DFT results

With r2SCAN, we obtain for a sheet of ordered Hf0.5Zr0.5S2 an ionization energy of 6.78 eV.

Calculations on the (001) facet of Co2TaB4 (Immm) (thickness t = 18.5 Å) with LDA yield a density of states within about 0.2 eV of the Fermi level of 0.419 states/eV per atom.

Calculations on neutral C at an interstitial site in Sn2CuAu8 (Immm) (33-atom supercell, referenced to the pure elements) with r2SCAN+D3(BJ)-ATM yield a formation energy of 3.39 eV.

Calculations on substitutional Zr on the Nb site (site 3 of 5) in ordered NbAs0.5P0.5 (C2) (1-in-16 replacement) with TM (remark: doubtful: it includes the strain energy of another functional's geometry) yield a substitution energy of -0.23 eV.